{"formula": "rhombohedral Ga7Cu2Ca3", "sg": "R-3m", "xc": "r2SCAN", "width of hyperbolic range [eV]": 0.00, "mean interband ε2 from 800 to 2500 nm": 44}
{"formula": "tetragonal BiTi2Sc2Sb", "sg": "I4mm", "xc": "r2SCAN", "nearest neighbours (Ti–Sb) [Å]": 2.91, "nearest neighbours (Sc–Sb) [Å]": 2.96, "nearest neighbours (Sc–Bi) [Å]": 2.98}
{"formula": "hexagonal CoZrP", "sg": "P63/mmc", "xc": "r2SCAN", "states at the Fermi level [per eV per atom]": 0.62}
{"formula": "orthorhombic Au6LaCa5", "sg": "Cmmm", "xc": "r2SCAN", "plasma frequency [eV]": 4.76, "rms Fermi velocity [×10⁵ m/s]": 5.72, "resistivity times mean free path [×10⁻¹⁶ Ω m²]": 13.3, "lowest plasma frequency [eV]": 4.53, "highest plasma frequency [eV]": 4.96, "resistivity times mean free path along best axis [×10⁻¹⁶ Ω m²]": 12.1}